Computed values

- (100)-oriented Pb4Se2SnTe3 surface [I4mm, #107], 6.7 Å film: DFT (PBEsol) EA 4.2 eV
- (001)-oriented CaCoF4 surface [I4_1/a, #88], 5.5 Å film: DFT (r2SCAN) EA 3.5 eV
- AlP3 [R-3m], (0001) surface, 9.1 Å film: r²SCAN+rVV10 EA 5.1 eV
- (100)-oriented FH4Na5 surface [C2/m, #12], 9.7 Å film: MS-B86bl EA 1.6 eV
- (11-20)-oriented Mg2S4TeZn3 surface [R3m, #160], 7.9 Å film: HSE12+SOC EA 3.0 eV
- (110)-oriented S2SeZn3 surface [Cmc2_1, #36], 7.6 Å film: PBEsol+D3(BJ) EA 3.7 eV
- (110)-oriented chalcopyrite N2SnZn surface, 5.0 Å film: hybrid DFT (HSE06) EA 4.4 eV
- (010)-oriented Cd4HgS4Te surface [Imm2, #44], 8.5 Å film: DFT (r2SCAN) EA 4.4 eV
- (101)-oriented CaCl3Rb surface [P4/mbm, #127], 6.5 Å film: DFT (r2SCAN) EA 1.0 eV
- (100)-oriented AgBiCl6Cs2 surface [I4/m, #87], 15.1 Å film: SG4 EA 3.9 eV
- (100)-oriented CsF5Pb2 surface [I4/mmm, #139], 11.8 Å film: DFT (LDA) (remark: doubtful: the cell's symmetry or starting geometry may have kept it from a lower structure) EA 1.8 eV
- Pb3SeTe2 [C2/c], (010) surface, 13.4 Å film: HISS EA 3.7 eV
- CdInAsS [R3m], (11-20) surface, 8.5 Å film: DFT (PBEsol) EA 4.1 eV
- (001)-oriented NbO2 surface [P2_1/c, #14], 10.1 Å film: vdW-DF3-opt1 EA 4.4 eV
- (100)-oriented Cl6K2LiSc surface [I4/m, #87], 10.3 Å film: r²SCAN+rVV10 EA 3.7 eV
- (10-11)-oriented As2BaLi4 surface [R-3m, #166], 11.4 Å film: WC EA 2.0 eV
- (010)-oriented Mg2SSe surface [Pmmn, #59], 16.0 Å film: optB86b-vdW EA 3.1 eV
- (110)-oriented AlLiSe2 surface [I-42d, #122], 6.2 Å film: hybrid DFT (HSE06) EA 3.2 eV
- (010)-oriented double perovskite La2NiO6Ti surface, 11.1 Å film: r²SCAN+rVV10 EA 3.4 eV
- (110)-oriented GaInSSe surface [Pmn2_1, #31], 11.8 Å film: DFT (LDA) (remark: doubtful: the cells may differ in a second way, such as a distortion that only some of them made, so their differences needn't come from the stated change) EA 4.2 eV
- RbCl2F [P4/mmm], (110) surface, 14.0 Å film: DFT (r2SCAN) EA 3.7 eV
- (010)-oriented AlAsGa4Sb4 surface [Cm, #8], 8.5 Å film: DFT (r2SCAN) EA 3.9 eV
- (100)-oriented FPRaZn surface [P4/nmm, #129], 8.3 Å film: DFT (PBEsol) EA 2.6 eV
- (010)-oriented O2Ta surface [P2_1/c, #14], 9.6 Å film: r²SCAN+D3(BJ)-ATM EA 3.9 eV
- (100)-oriented Cd4Te5Zn surface [I-4, #82], 20.2 Å film: GAM EA 4.2 eV
- Cl2HRb3, (11-20)-oriented film, about 9 Å thick ({110} on the underlying cubic axes): hybrid DFT (HSE06) EA 0.8 eV
- (100)-oriented Cd3STe2 surface [Imm2, #44], 11.1 Å film: HISS+SOC EA 3.7 eV
- (11-20)-oriented AsAu2PSr2 surface [P-6m2, #187], 6.6 Å film: r²SCAN+SOC EA 3.9 eV
- BiGe2Sb3Te8 [Pm, #6], 2D sheet, 1 layer: r²SCAN+rVV10 (remark: doubtful) EA 4.7 eV
- AlGe2O6Ta, 2D sheet: TASK EA 2.6 eV
- (010)-oriented Cu2HgIn2S5 surface [Cm, #8], 5.9 Å film: hybrid DFT (HSE06) EA 4.6 eV
- PbHfO3 [P21/m], (010) surface, 6.9 Å film: hybrid DFT (HSE06) EA 2.0 eV